Calculated properties

At the r2SCAN with HSE06 band edges level, the interface between Tl and 4H-SiC(000-1) (remark: this method failed its lab check) shows an electron barrier of 2.15 eV and a hole barrier of 0.99 eV.
According to r2SCAN with hybrid band edges, a GaN channel with an a-Hf0.8Ga0.2O1.9 dielectric (remark: a learned potential made the glass; this method failed a lab check: barrier for electrons) has an electron barrier of 1.573 eV.
According to r2SCAN with hybrid band edges, amorphous Ba0.5Ta0.5O1.27N0.32 on 4H-SiC (remark: a learned potential made the glass; this method failed a lab check: barrier for electrons) has an electron barrier of 0.521 eV.
At the r2SCAN with HSE06 band edges level, the interface between RhAs and c-BN(001) (remark: this method failed its lab check) shows an electron barrier of 3.24 eV and a hole barrier of 2.54 eV.
According to r2SCAN with HSE06 band edges, the interface between WB and AlN(10-10) (remark: this method failed its lab check) has an electron barrier of 2.72 eV and a hole barrier of 2.89 eV.
In experiments on Ru on Si, the Schottky barrier for electrons is 0.76 eV (300 K, n-type; average where reported values spread). According to r2SCAN with HSE06 band edges, the interface between Ru and Si(111) has an electron barrier of 0.60 eV and a hole barrier of 0.52 eV.
At the r2SCAN with HSE06 band edges level, the interface between YRh5 and ZnSe(001) (remark: this method failed its lab check) shows an electron barrier of 1.02 eV and a hole barrier of 1.27 eV.
At the r2SCAN+rVV10 with HSE06 band edges level, the LaZn(110)/Ag3AsSe3(11-20) interface (remark: this method failed a lab check: a barrier's change between two metals on one substrate) shows an electron barrier of 0.63 eV and a hole barrier of 0.72 eV.